{"compound": "Hf2IrAl8", "space_group": "P4/mmm", "system": "neutral Al-on-Hf antisite, 33-atom cell", "method": "r2SCAN", "mean radial displacement of the defect's first coordination shell (positive outward) [Å]": -0.044, "largest host-atom relaxation distance [Å]": 0.068}